Calculated properties

1. ordered GaSb0.25P0.75 (110) in P-43m: r2SCAN surface energy 0.7 J/m2
2. scandium gold oxide Sc3AuO in Imma, (110) facet: r2SCAN surface energy 1.7 J/m2
3. Co5B2P (213) in I4/mcm: r2SCAN surface energy 2.0 J/m2
4. Nb2Se3 in P21/m, (10-1) surface: r2SCAN+rVV10 surface energy 0.3 J/m2
5. potassium zinc antimonide KZnSb in P63/mmc, (0001) facet: r2SCAN (remark: may be polar) surface energy 0.7 J/m2
6. RuMo2Se4 in P-1, (001) surface: r2SCAN surface energy 0.3 J/m2
7. hafnium titanium oxide Hf2TiO6 in Pbcn, (210) facet: r2SCAN+rVV10 (remark: perhaps lowered by a distortion) surface energy 1.6 J/m2
8. Sr3GeN3 (01-12) in R-3: r2SCAN surface energy 0.8 J/m2
9. lead hafnium zirconium oxide Pb2HfZrO6 in R3, (10-14) facet: r2SCAN surface energy 1.2 J/m2
10. Pb3SiO8 (101) in Immm: r2SCAN (remark: perhaps lowered by a distortion) surface energy 0.8 J/m2
11. Na4TiO4 (sodium orthotitanate) in P-1, (011) facet: r2SCAN surface energy 0.6 J/m2
12. strontium magnesium fluoride SrMg2F6 in P-31m, (11-22) facet: r2SCAN surface energy 0.7 J/m2
13. ordered Cd0.8Zn0.2Te (211) in I-4: r2SCAN surface energy 0.4 J/m2
14. magnesium ruthenium oxide Mg2Ru3O8 in C2/m, (110) facet: r2SCAN (remark: may be polar) surface energy 1.3 J/m2
15. intermetallic VMnGa5 (100) in Cmmm: r2SCAN surface energy 1.2 J/m2
16. BaBiO(BO3) in Pnma, (001) facet: r2SCAN surface energy 0.4 J/m2
17. intermetallic ScNiSn (101) in Pnma, spin polarization neglected: r2SCAN surface energy 1.2 J/m2
18. Ag2TeSe2 (11-1) in C2/m: r2SCAN+rVV10 surface energy 0.2 J/m2
19. intermetallic Pd5Cd2In (116) in I4/mmm: r2SCAN+rVV10 surface energy 1.6 J/m2
20. intermetallic Hf2VIr3 (11-23) in R-3m: r2SCAN surface energy 2.5 J/m2
21. YNiC2 in Amm2, (100) surface, no spin: r2SCAN surface energy 1.9 J/m2
22. intermetallic ScHf2NbCo8 (01-15) in R3m, spin polarization neglected: PBEsol surface energy 2.7 J/m2
23. La3Au3Bi4 in I-43d, (321) surface: r2SCAN (remark: may be polar) surface energy 0.9 J/m2
24. LiPt7 in Fm-3m, (211) surface: r2SCAN surface energy 1.9 J/m2
25. YCo2B2C (110) in I4/mmm: r2SCAN surface energy 1.8 J/m2
26. AgHgSeF (011) in Pmma: r2SCAN surface energy 0.2 J/m2
27. intermetallic Fe7Pt6 (10-11) in R-3m: r2SCAN surface energy 1.9 J/m2
28. intermetallic Sr2Au9Zn3 (001) in C222: r2SCAN+rVV10 surface energy 1.0 J/m2
29. Zr6Ge2O (110) in P4/mnc: r2SCAN surface energy 1.6 J/m2
30. Ge4Te3Se in R3m, (10-14) surface: r2SCAN surface energy 0.2 J/m2
31. titanium tin oxide Ti6Sn2O in I4/mmm, (111) facet: r2SCAN surface energy 1.4 J/m2
32. CaCd2Te3 in Cc, (33-1) surface: r2SCAN+rVV10 surface energy 0.4 J/m2